{"formula": "CoNbHfSi2", "sg": "C2/m, No. 12", "case": "+3% (010) biaxial strain", "xc": "r²SCAN", "V/N [A^3/atom]": 15.1}
{"formula": "Bi2Te3", "sg": "P-3m1, No. 164", "case": "-1% (0001) biaxial strain", "xc": "rev-vdW-DF2", "CBM effective mass [m_e]": 0.11, "experiment": "unstrained Bi2Te3 (tetradymite, R-3m): electron mass 0.58 m_e (density-of-states)"}
{"formula": "Si4Ge3Sn", "sg": "Pmm2", "case": "+4.5% biaxial strain in the (010) plane, other dimensions held", "xc": "PBEsol", "strain energy Es [meV/atom]": 48.08, "mean in-plane stress σ∥ (positive = tensile) [GPa]": 6.841}
{"formula": "TlSiP", "sg": "R3m, No. 160", "xc": "HSE06", "formation energy per atom [eV/atom]": 0.16}
{"formula": "Pb7SSe4Te2", "sg": "R-3m, No. 166", "xc": "PBEsol", "formation energy per atom [eV/atom]": -0.49}
{"formula": "BaLaNiSbO6", "sg": "Cm", "case": "at 4 GPa", "xc": "r²SCAN", "calculated band gap [eV]": 2.02}
{"formula": "Pt3PdSc4", "sg": "R-3m, No. 166", "case": "keeping the Sc4PdNi3 lattice", "xc": "r²SCAN", "calculated band gap [eV]": 0.00}
{"formula": "C2N2S3", "sg": "Pnma, No. 62", "xc": "GW (G0W0 from PBEsol)", "calculated smallest direct gap [eV]": 5.083}
{"formula": "Ir6MnTa", "sg": "P4/mmm, No. 123", "case": "UUD spin structure", "xc": "MGGAC", "net magnetic moment μ [μB per atom]": 0.16}
{"formula": "KCN", "sg": "Cc, No. 9", "case": "at 2 gigapascals", "xc": "PBEsol+D3(BJ)-ATM", "calculated band gap [eV]": 4.61}
{"formula": "HfSn4S4Se6", "sg": "P3m1", "case": "-1% biaxial strain in the (0001) plane", "xc": "GW (G0W0 from PBE)", "calculated band gap [eV]": 1.04}
{"formula": "Pt2Pd3RuSi3", "sg": "Amm2, No. 38", "xc": "rVV10", "remark": "doubtful: it includes the strain energy of another functional's geometry", "formation energy per atom [eV/atom]": -0.50}
{"formula": "Lu2AlNbO7", "sg": "Cm", "case": "+0.8% biaxial strain in the (001) plane", "xc": "r²SCAN", "unit cell dimension a [Å]": 6.720, "b [Å]": 9.243, "lattice parameter c [Å]": 5.156, "volumetric mass density [g/cm³]": 6.149, "mean distance to the closest neighbouring atom [Å]": 1.881, "shortest Al nearest-neighbour distance [Å]": 1.779}
{"formula": "Gd2O3", "sg": "P-4m2, No. 115", "xc": "r²SCAN", "remark": "doubtful: it includes the strain energy of another functional's geometry", "formation energy per atom [eV/atom]": -3.53, "experiment": "Gd2O3 (Ia-3): formation enthalpy -1819.6 kJ/mol, or -3.7718 eV/atom (298.15 K)"}
{"formula": "Rh3IrTa12", "sg": "Fm-3, No. 202", "xc": "PBEsol", "mean density of states in a window of roughly ±0.4 eV centred on EF [states/eV per atom]": 0.640}
{"formula": "RbPbRhF6", "sg": "F-43m", "xc": "r²SCAN", "formation energy per atom [eV/atom]": -2.34}
{"formula": "Co7Cr", "sg": "P4/mmm, No. 123", "case": "-3% (001) biaxial strain", "xc": "PBEsol+DMFT", "largest persistent d-electron local moment in the paramagnet [μ_B]": 0.816, "maximum short-time (τ = 0) d-shell moment [μ_B]": 2.078, "mass enhancement m*/m": 1.815}
{"formula": "HgCo2RhSc4", "sg": "R-3m, No. 166", "case": "(0001) in-plane biaxial strain of +2.4%, no out-of-plane cell relaxation", "xc": "PBEsol", "mean distance to the closest neighbouring atom [Å]": 2.681, "shortest Hg nearest-neighbour distance [Å]": 2.890, "maximum distance from Hg to its first-shell neighbors [Å]": 3.297}
{"formula": "Zn2SiO4", "sg": "I4/mmm, No. 139", "xc": "TM", "CBM effective mass [m_e]": 0.30}
{"formula": "PbCd3S3Se", "sg": "Amm2, No. 38", "xc": "HSE06", "remark": "doubtful: it includes the strain energy of another functional's geometry", "formation energy per atom [eV/atom]": -0.62}
{"formula": "In3NAs2", "sg": "Imm2", "xc": "SevenNet-l3i5 (machine-learned potential)", "formation energy per atom [eV/atom]": -0.02}
{"formula": "Ga3Se2S", "sg": "P3m1, No. 156", "case": "at 4 gigapascals", "xc": "mBEEF", "calculated band gap [eV]": 1.46}
{"formula": "BiAlO3", "sg": "C2/m, No. 12", "xc": "PBEsol", "strong-absorption onset (α = 10 μm⁻¹) [eV]": 3.165, "reflectance at 589 nm [%]": 20.06, "refractive index at a wavelength of 589 nm": 2.623, "optical extinction coefficient at a wavelength of 589 nm": 0.000, "refractive index at a wavelength of 193 nm": 2.008, "optical extinction coefficient at a wavelength of 193 nm": 1.471}
{"formula": "AgCo3Al4", "sg": "P4/mmm", "xc": "WC", "remark": "doubtful: it includes the strain energy of another functional's geometry", "formation energy per atom [eV/atom]": -0.47}